Computed values

Calculations on ZrTiAu2In4 (Cmmm) with vdW-DF2 (remark: doubtful: it includes the strain energy of another functional's geometry) yield an energy of mixing from TiAuIn2 and ZrAuIn2 in the P4/mmm structure of 2.928 meV/atom.